DFT results

[LAK ΔSCF on r²SCAN geometries] amorphous InGaZnO4, Zn atom (neighbours O at 2.02, 2.04, 2.06, 2.18 and 2.19 Å; nearest metal In at 3.01 Å; 2.25 Å from the defect) at interstitial H (charge +1; as a hydroxyl; nearest metals Zn at 2.2 Å, In at 2.6 Å, Ga at 2.7 Å, In at 2.8 Å and Ga at 2.9 Å) (remark: not checked against measurements; a learned potential made the glass; without the cell's charged background, about 0.2 eV higher per unit of positive charge): XPS chemical shift ΔE_b of the Zn 2p level relative to its mean in the defect-free film = 0.49 eV